| formula | symmetry | functional | result |
|---|---|---|---|
| CoPd2Pt | P4/mmm | DFT (r2SCAN) | imaginary part of the interband dielectric function at 3 eV 12; imaginary part of the interband dielectric function at 5 eV 4.8 |
| Zr2PdAl2 | P4/mbm | DFT (r2SCAN) | heat of formation -0.67 eV/atom |